Calculated properties

We ran r²SCAN on fluorite-type praseodymium dihydride (remark: metallic, and in good metals electrons carry most of the heat) and found that its electronic thermal conductivity κe at 300 K estimated using the Wiedemann-Franz law is 33 W/m·K, its Pugh's ductility index (B/G) is 1.67, its longitudinal speed of sound is 4.83 km s⁻¹, its shear sound velocity is 2.78 km s⁻¹, its Debye-averaged speed of sound is 3.09 km s⁻¹, its θ_Debye is 379 K and its minimum lattice thermal conductivity κ_min is 0.98 W/m·K.
We ran r²SCAN on Pu2RhCu3 in R-3m and found that its enthalpy of formation is -0.28 eV/atom.